Simulation summary

With PBE0-D3(BJ), we obtain for the gas-phase reaction InCpMe2 → InCpMe + Me an initial-state In-C bond length for the ligand that is lost of 2.157 Å, a total Wiberg-Mayer bond index to the leaving ligand of 0.85, a relaxed bond stiffness (inverse compliance) of the bond being cleaved of 187 N/m, a Bader charge of the leaving ligand in the reactant of -0.38 e and an unrelaxed electronic dissociation energy of 294 kJ/mol.
Calculations on the gas-phase reaction InCl3(CO) → InCl3 + CO with PBE0-D3(BJ) yield an initial-state In-C bond length for the ligand that is lost of 2.579 Å, a total Wiberg-Mayer bond index to the leaving ligand of 0.33, a relaxed bond stiffness (inverse compliance) of the bond being cleaved of 25 N/m, a Bader charge of the leaving ligand in the reactant of 0.06 e and an unrelaxed electronic dissociation energy of 41 kJ/mol.